1. Al(N(CH3)2)I adsorbed on Al/Cu-terminated θ-CuAl2(101): rev-vdW-DF2 (remark: this method missed its lab check) formation energy referenced to solid Al and gas-phase CH4, NH3, HI and H2 -0.91 eV
2. fluorine interstitial near the heterointerface of an amorphous HfO2 film on amorphous InGaZn4O7, 0.4 Å into amorphous InGaZn4O7 from interface 2, bonded to 2 Hf at charge +1 and to 1 Hf at charge -1, EF at the VBM of amorphous InGaZn4O7, F2 molecule reference: HSE (remark: one site in one model; its depth differs with its charge; not checked against measurements) formation energy of the defect with charge q = -1 0.33 eV